Compound	Symmetry	System	Functional	Remark	Result
Mg2HfGeO6	R3	-	PBEsol	-	conduction-band effective mass 0.45 m_0
HfTaC2(100) slab	P4/nmm	6.4 Å thin film	LDA	-	E_vac − EF 4.2 eV
AgSn4Sb5	I4/mmm	(001) surface, 15.0 Å film	r2SCAN	-	average nearest-neighbour interatomic distance 2.962 angstrom; geometric slab thickness excluding atomic radii 12.24 angstrom; minimum interatomic distance 2.842 angstrom
La3GeN(100) slab	P4/mbm	3.5 Å thin film	r2SCAN	-	surface energy 0.9 J m-2
Nb4W3(0001) slab	R-3m	6.5 Å thin film	HSE06	-	E_vac − EF 4.0 eV
CuSbSe	Pmn21	-	PBEsol	without LO-TO splitting	highest optical phonon frequency at Γ 197 1/cm
ordered Sn0.5Ge0.5Sb2Te4	C2/m	2D form, thickness 1 layer	HSE06@PBE	-	VBM depth below vacuum 4.8 eV
RbPtO6I	P312	(11-20) surface, 7.8 Å film	vdW-DF2	doubtful: it includes the strain energy of another functional's geometry	surface energy 0.6 J m-2
TaCoAl2(110) slab	P4/mmm	12.0 Å thin film	v2-sregTM	-	mean density of states in a window of roughly ±0.2 eV centred on EF 0.387 states/eV per atom; spin polarization near the Fermi level 13.89 %; maximum local spin moment 1.069 Bohr magnetons
ordered In0.2Al0.8As0.4Sb0.6	Cm	-	r2SCAN	-	atomic volume 28 Å^3/atom
Ba2LaNbO6	C2/m	Sc atom occupying a Ba lattice site, substitution level 1/6	HSE06	-	substitution energy E_sub 1.3 eV
CaTaGe	P4/nmm	-	LDA	doubtful: it includes the strain energy of another functional's geometry	E_f -0.5 eV per atom
Hf2RhNiCu2Al2	P-4m2	neutral Ni vacancy, 32-atom cell, from the pure elements	PET-OMat-S (machine-learned potential)	-	E_form 1.6 eV
CdSiSb2	-	(110)-oriented slab, slab thickness of about 9 Å, indexed in the ordered cell, Sb atoms nearest the surface replaced with P	HISS	-	EA 4.3 eV
Al	I4/mmm	substitutional Pb, substitution level 1/36	PBEsol	-	mean density of states in a window of roughly ±0.4 eV centred on EF 0.400 states/eV per atom
Nb4Mo3Ir	Pmmm	-	r2SCAN	-	mean density of states in a window of roughly ±0.4 eV centred on EF 0.572 states/eV per atom